DFT results

Crystal, Symmetry, Case, Functional, Result
CuSO4, -, 2D sheet, HSEsol, calculated gap between filled and empty levels 3.368 eV; largest spin moment on one atom 0.739 μB
rutile GeO2, -, "tungsten-on-germanium substitution, sublattice concentration 1/16", HISS, calculated gap between filled and empty levels 2.200 eV; net spin moment of the cell 2 μB; largest spin moment on one atom 1.083 μB
ZnSnCdO3, "P21/m, No. 11", "copper-on-zinc substitution, sublattice concentration 1/4", LDA, calculated gap between filled and empty levels 0.109 eV
chalcopyrite AlCuSe2, "I-42d, No. 122", "tellurium-on-aluminum substitution, with 25% tellurium", PBEsol, calculated gap between filled and empty levels 0.000 eV